Computed values

Al4Si (space group I4/m, tetragonal), (001) surface plane, film thickness 14.1 Å | DFT-HSE06 | density of states within about 0.2 eV of the Fermi level: 0.337 states/eV per atom
Pd6Zn2B (space group Fm-3m, cubic), (111) surface plane, film thickness 18.3 Å | r2SCAN+D3(BJ)-ATM | surface energy: 1.6 J/m²
InSbSe (space group Cm, monoclinic), 2D form, layer count 2 | r2SCAN+rVV10 (remark: doubtful) | electron affinity: 3.7 eV
Zr3MnAl3Si2 (space group P-62m, hexagonal) | DFT-HSE06 | density of states within about 0.2 eV of the Fermi level: 0.308 states/eV per atom
rhombohedral KNbO3, S_{O}, 1 out of 21 | DFT-HSE06 (remark: doubtful: it includes the strain energy of another functional's geometry) | substitution energy: 3.7 eV
TiVAl2 (space group P4/mmm, tetragonal), Nb_{Ti}, 1 out of 9 | DFT-HSE06 | substitution energy: 0.1 eV
BaSrPdAl (space group R3m, rhombohedral), Zn_{Al}, 1 out of 7 | DFT-r2SCAN | density of states within about 0.4 eV of the Fermi level: 0.841 states/eV per atom
Ba3NiO4 (space group R-3c), Si substituting for O (next to 1 Ni), 12.5% Si | DFT-PBEsol (remark: doubtful: the moment doesn't fit the electron count, so bands are partly filled on this k-mesh) | net spin moment of the cell: 2.143 μB | largest spin moment on one atom: 1.226 μB
Nb3V8Al (space group P3m1, trigonal), Al_{Nb}⁰ (next to 4 Nb and 12 V), 36 atoms per supercell | DFT-r2SCAN | density of states within about 0.4 eV of the Fermi level: 1.134 states/eV per atom
Ni3CuAl2 (space group P4/mmm, tetragonal) | MS-B86bl | density of states within about 0.2 eV of the Fermi level: 0.505 states/eV per atom
NiB (space group I4_1/amd, tetragonal), (110) surface plane, film thickness 6.2 Å | HSEsol | density of states within about 0.2 eV of the Fermi level: 0.255 states/eV per atom
BaPdAgZn (space group R3m, rhombohedral), (11-20) surface plane, film thickness 9.0 Å | DFT-r2SCAN | work function: 3.1 eV
Nb4AlC2As (space group P-6m2, hexagonal) | DFT-r2SCAN | formation energy: -0.7 eV per atom
ordered Sn0.4Ge0.6S0.2Te0.8 (space group Cm, monoclinic) | DFT-PBEsol | onset of strong absorption (10 per μm): 0.763 eV | reflectance at 589 nm: 74.56 % | refractive index at 589 nm: 3.643 | extinction coefficient at 589 nm: 5.976 | refractive index at 193 nm: 1.002 | extinction coefficient at 193 nm: 2.031
1T-TaTe2 (space group P-3m1, trigonal), 2D form, layer count 4 | LDA (VWN) | density of states within about 0.2 eV of the Fermi level: 0.631 states/eV per atom
Heusler MnFe2Al (space group Fm-3m), Pt substituting for Al, 12.5% Pt | DFT-PBEsol (remark: not the ground state) | density of states within about 0.4 eV of the Fermi level: 1.092 states/eV per atom | spin polarisation near the Fermi level: 58.56 % | net spin moment of the cell: 18.52 μB | largest spin moment on one atom: 2.198 μB